Calculated properties

monoclinic Ta3Te4Se2 (C2/m, no. 12)
functional: r2SCAN+rVV10
volume: 25.4 Å³/atom